Simulation summary

Within LDA, the (100) facet of tetragonal ZnAl (P4/nmm) (9.8 Å film) (remark: doubtful: it includes the strain energy of another functional's geometry) is found to have a surface energy of 1.05 J/m². Within GGA-PBEsol, the (11-20) facet of rhombohedral Ba4CaTe5 (R-3m) (4.8 Å film) is found to have a surface energy of 0.47 J/m².